DFT results

With HSE06 on r²SCAN geometries, we obtain for a Zn atom (neighbours O at 1.84, 1.92 and 1.95 Å; nearest metal In at 2.89 Å; 2.16 Å from the defect) at an O vacancy (charge +1; the missing O was bonded to 1 In, 1 Ga and 2 Zn; nearest metals Ga at 1.7 Å, Zn at 2.2 Å, In at 2.4 Å, Zn at 2.9 Å and Ga at 3.2 Å) in amorphous phase of In-Ga-Zn-O with 1:1:2 cation stoichiometry (remark: not checked against measurements; a learned potential made the glass; the isotropic part lacks core polarization; this form is never the stable one in HSE06) an isotropic HFCC of ⁶⁷Zn of 31.0 MHz, a ⁶⁷Zn hyperfine coupling Axx (smallest-magnitude principal value) of 25.2 MHz, a ⁶⁷Zn hyperfine principal value (intermediate in magnitude) of 26.9 MHz and a largest-magnitude principal component of the zinc-67 hyperfine interaction of 40.8 MHz. With r2SCAN meta-GGA, we obtain for a Zn atom (neighbours O at 1.92, 2.07, 2.07, 2.09 and 2.12 Å; nearest metal Zn at 3.02 Å; 4.39 Å from the defect) at interstitial H (charge 0; as H on metal; nearest metals Zn at 1.8 Å, Ga at 2.0 Å, Zn at 2.7 Å, In at 3.1 Å and Ga at 3.1 Å) in a-InGaZnO4 (cooling rate 270 K/ps) (remark: a learned potential made the glass; the structure isn't a minimum in HSE06; the isotropic part lacks core polarization; this form is never the stable one in HSE06) an isotropic HFCC of ⁶⁷Zn of -4.9 MHz, a ⁶⁷Zn hyperfine coupling Axx (smallest-magnitude principal value) of -3.6 MHz, a ⁶⁷Zn hyperfine principal value (intermediate in magnitude) of -4.6 MHz and a largest-magnitude principal component of the zinc-67 hyperfine interaction of -6.6 MHz.